DFT results

A complex of a Fe substitutional on Ga and a Cd substitutional on Ga (Fe_Ga–Cd_Ga) in hexagonal GaN (charge 0, spin 2, about C1 symmetry, nucleus: Ga with 4 N at 1.93 to 1.95 Å, 3.23 Å from the atom with the most spin) was studied in r2SCAN on HSE06 geometries, where its ⁶⁹Ga quadrupole coupling constant equals 9.69 MHz and its site spin magnetisation (Voronoi-cell integration) equals 0.017 electrons.
Within PBEsol on HSE06 geometries, a substitutional Tc impurity at the Ga site in β-Ga2O3 (C2/m) (charge +1, spin 3/2, on the Ga site with 6 O at a mean 2.00 Å, about Cs symmetry, nucleus: Ga with 4 O at 1.82 to 1.89 Å, 3.36 Å from the atom with the most spin) is found to have a ⁶⁹Ga quadrupole coupling constant of 19.0 MHz and a site spin magnetisation (Voronoi-cell integration) of 0.006 electrons.